Crystal, Space group, Method, ΔHf [eV/atom]
Ga6Al7, C2/m, DFT (r2SCAN), 0.14
As1 Li1 Pb1, R-3m, r2SCAN+rVV10, -0.45
Ga4 Pt1 Sc1, Cmcm, DFT (r2SCAN), -0.61
Na3MnRh3O8, R-3m, r2SCAN+U, -1.52
MgMn2Si4O12, C2, r2SCAN+U, -2.79
RaCaGe, P4/nmm, DFT (r2SCAN), -0.65
Nb1 Pd4 Zr5, P4/mmm, DFT (r2SCAN), -0.47
Al1 C2 Hf1 Nb2, P63/mmc, DFT (r2SCAN), -0.76
LiIr3O8, P21/c, DFT (r2SCAN), -1.02
ordered Hf0.5Ti0.5NiCuGa, P-4m2, DFT (r2SCAN), -0.43
Cu2 Ge1 Zr1, Cmcm, DFT (r2SCAN), -0.38
Ga1 Nb2 Rh1, Pmmm, DFT (r2SCAN), -0.43
Cl5 F1 In2 Zr1, I4mm, r2SCAN+rVV10, -1.90
O12 P4 V1, C2/c, r2SCAN+U, -2.33
Fe9 Sc1 Y2, R-3m, DFT (r2SCAN), 0.02
C9H16N2O7S, P21, r2SCAN+rVV10, -0.48
Ge1 La6 Se5, C2/m, r2SCAN+rVV10, -2.11
CsNiFe2Cl8, C2/m, r2SCAN+U+rVV10, -1.24
Be3 Pd2 Rh1, P4/mmm, DFT (r2SCAN), -0.66
Mg2 Pt1 Sc1, Cmcm, DFT (r2SCAN), -0.69
Co3 Mn1 S4, P-43m, DFT (r2SCAN), -0.53
B2 Er2 Na2 O7, P21/c, DFT (r2SCAN), -3.06
Ce2 P6 Sr3 Th1, C2/m, r2SCAN+rVV10, -1.54
Cu1 Ge2 Pd1 Y1, I-4m2, DFT (r2SCAN), -0.69
Hf1 Mo1 Ti2, P4/mmm, DFT (r2SCAN), 0.00
Ba7 Nb4 O21 Ta2, R-3m, DFT (r2SCAN), -3.22
In3 Mg4 Rh2, C2/m, DFT (r2SCAN), -0.38
Ag2 Ga4 Mg3, C2/m, DFT (r2SCAN), -0.13
Bi2 Ca2 O2 Se3, C2/m, DFT (r2SCAN), -1.65
Ca1 O4 P1 Tl1, P21/m, r2SCAN+rVV10, -2.56
Sc4CoNi2, R-3m, DFT (r2SCAN), -0.32
Sc6Fe2Si, Immm, DFT (r2SCAN), -0.20